First-principles data

## orthorhombic ordered CGe0.5Si2.5 (Cmm2)
PET-OMat-S (machine-learned potential) results
atomic volume: 15 Å3/atom

## titanium dioxide(B), (001) biaxial strain, ε = -1.5%
DFT-PBEsol results
longest Ti–neighbour distance in the first coordination sphere: 2.139 Å
relative change in the (001) interplanar spacing: 1.278 %

## monoclinic Li2MnF5 (C2/c), +2% uniaxial strain parallel to [010]
CHGNet 0.3.0 (machine-learned potential) results
remark: not the ground state
E(ε) − E(0): 0.722 meV per atom
axial stress under uniaxial loading (tensile positive): 0.948 GPa

## orthorhombic GaAlNAs (Pmm2), (001) biaxial strain, ε = +0.75%
DFT-PBE results
lattice parameter a: 3.548 Å
length of lattice vector b: 3.705 Å
cell length c: 5.075 Å
calculated density: 4.621 g/cm^3
mean nearest-neighbor separation: 2.120 Å
minimum first-shell distance around As: 2.393 Å